Computed values

formula & symmetry & case & functional & remark & result & expt. \\
\hline
Al$_{3}$AsInP$_{2}$Sb & Cm & +1% biaxial strain in the (100) plane & PBEsol & - & theoretical min. direct gap 0.772 eV & - \\
UCo4Sn & F-43m & +0.5% uniaxial strain along [111] & PBEsol & - & volume per atom 13.5 A^3/atom & - \\
Cu$_{2}$Rh$_{5}$ & Immm & - & PBEsol & - & density of electronic states g(E) within roughly 0.2 eV on either side of the Fermi level 1.295 states/eV per atom & - \\
CdGeS$_{2}$ & P4/mmm & - & LAK & - & volume per atom 21.2 A^3/atom & - \\
GeMn$_{2}$Sn & I4mm & +3% biaxial strain in the (001) plane & r²SCAN-L & - & density of electronic states g(E) within roughly 0.2 eV on either side of the Fermi level 0.907 states/eV per atom; avg. Fermi velocity v$_{F}$ 1.258 10⁵ m/s; strain energy 17.48 meV/atom; ⟨σ$_{∥}$⟩ (tension positive) 6.361 GPa & - \\
As$_{3}$BiSe$_{6}$ & P2$_{1}$/m & +0.75% biaxial strain in the (001) plane & HSE06 & - & distance from Bi to its farthest first-shell neighbor 3.859 Å & - \\
FeMoV$_{6}$ & P4/mmm & - & MACE-MPA-0 (machine-learned potential) & - & volume per atom 13.4 A^3/atom & - \\
Cu$_{8}$Ni$_{2}$RhRu & I4/mmm & - & r2SCAN & doubtful & magnetic moment per atom 0.20 μ_B/atom & - \\
La$_{3}$LuO$_{9}$Y$_{2}$ & P3m1 & - & r2SCAN & - & volume per atom 14.8 A^3/atom & - \\
NiRhRu$_{4}$ & P3m1 & at 5 GPa & r2SCAN & - & density of electronic states g(E) within roughly 0.2 eV on either side of the Fermi level 0.961 states/eV per atom & - \\
PdPt$_{5}$Se$_{12}$ & C2/m & - & r²SCAN+D3(BJ) & - & unit cell dimension a 6.418 Å; cell length b 11.12 Å; lattice parameter c 11.15 Å; density ρ 8.629 g/cm^3; average nearest-neighbor distance ⟨d$_{NN}$⟩ 2.509 Å; β (conventional cell) 101.0 degrees & - \\
Cl$_{2}$I$_{2}$K$_{2}$Mg & I4/mmm & - & MACE-MPA-0 (machine-learned potential) & - & heat of formation -1.75 eV/atom & - \\
CuInIrTi & F$\bar{4}$3m & +0.8% biaxial strain in the (111) plane & MACE-MPA-0 (machine-learned potential) & - & strain energy 1.544 meV/atom; ⟨σ$_{∥}$⟩ (tension positive) 1.954 GPa & - \\
Bi$_{2}$N$_{2}$O$_{2}$Si & P$\bar{3}$m1 & on the lattice of Bi2CN2O2 & SCAN & - & photon energy at which the absorption coefficient reaches 10 μm⁻¹ 1.619 eV; spectral reflectance at 589 nm 26.87 %; index of refraction at 589 nm 2.941; extinction coefficient k at 589 nm 0.746; index of refraction at 193 nm 2.089; extinction coefficient k at 193 nm 1.820 & - \\
HfTiGe2O8 & I-4 & +1.6% biaxial strain in the (001) plane & r2SCAN & - & strain perpendicular to the (001) plane -1.385 % & - \\
HfIn$_{2}$Zn$_{12}$Zr & I4/mmm & on the lattice of HfZrPd12In2 & MACE-MPA-0 (machine-learned potential) & - & single-crystal elastic constant C44 5.34 GPa; polycrystalline Poisson's ratio ν (Hill average) 0.408 & - \\
Co$_{6}$Ge$_{2}$Sc$_{3}$U & P3m1 & +1% biaxial strain in the (0001) plane & HSE06 & - & density of electronic states g(E) within roughly 0.4 eV on either side of the Fermi level 0.524 states/eV per atom; strain energy 2.135 meV/atom; ⟨σ$_{∥}$⟩ (tension positive) 2.241 GPa & - \\
Ca$_{4}$O$_{5}$Pb & I4 & - & SevenNet-0 (machine-learned potential) & - & single-crystal elastic constant C44 52.55 GPa; polycrystalline Poisson's ratio ν (Hill average) 0.264; speed of sound (longitudinal, polycrystalline) 5.571 km s⁻¹; polycrystalline shear wave velocity 3.156 km s⁻¹; Debye characteristic temperature from elastic data 423.0 K & - \\
spinel cadmium indate & - & at 8 GPa & HSE06 & - & unit cell dimension a 9.063 Å; density ρ 7.246 g/cm^3; average nearest-neighbor distance ⟨d$_{NN}$⟩ 2.157 Å; min. O–1NN distance 2.156 Å; distance from O to its farthest first-shell neighbor 2.163 Å; volumetric strain -4.727 % & CdIn2O4 (spinel, Fd-3m) at ambient pressure: a = 9.167 Å, density = 6.92 g/cm³ (powder) \\
ScNbMnFe & P42/mmc & - & PBEsol & - & volume per atom 14.1 A^3/atom & - \\
Mg6FeS6O2 & I4/mmm & - & HSE06 & - & magnetic moment per atom 0.13 μ_B/atom & - \\
F$_{3}$GaTa & Pm$\bar{3}$m & - & PBEsol & - & volume per atom 14.7 A^3/atom & - \\
C$_{2}$H$_{5}$N$_{7}$O$_{4}$ & P2$_{1}$/c & at 1 GPa & r²SCAN+D3(BJ) & without LO-TO splitting & maximum zone-center phonon frequency (no LO-TO splitting) 3424 cm⁻¹ & - \\
Fe$_{7}$Ir & P4/mmm & - & PET-OMat-S (machine-learned potential) & - & volume per atom 12.2 A^3/atom & - \\
Ni$_{3}$Pt$_{4}$Ru & I4/mmm & - & HSE06 & - & magnetic moment per atom 0.99 μ_B/atom & - \\
IrNiSi & P4/nmm & at 1.5 GPa & BEEF-vdW & - & volume per atom 12.6 A^3/atom & - \\
Al$_{4}$Mo$_{3}$ & I4/mmm & - & r²SCAN+rVV10 & - & volume per atom 15.1 A^3/atom & - \\
AlGa$_{4}$P$_{5}$ & I$\bar{4}$m2 & - & TASK & - & photon energy at which the absorption coefficient reaches 10 μm⁻¹ 3.684 eV; spectral reflectance at 589 nm 24.55 %; index of refraction at 589 nm 2.964; extinction coefficient k at 589 nm 0.000; extinction coefficient k at 193 nm 2.841 & - \\
C$_{10}$H$_{8}$As$_{3}$O$_{6}$V & C2 & - & DSH & - & theoretical bandgap energy 3.68 eV & - \\
In$_{5}$PRu$_{6}$ & Immm & - & r2SCAN & - & theoretical bandgap energy 0.00 eV & - \\
Ge6Se5Te & C2/m & +3% uniaxial strain along [100], other dimensions held & GW (G0W0@r²SCAN) & doubtful: the gap is so narrow that the bands may be crossed or inverted & theoretical bandgap energy 0.09 eV & - \\
W4IrPtNi2Al8 & Fmm2 & - & PBEsol & - & theoretical bandgap energy 0.00 eV & - \\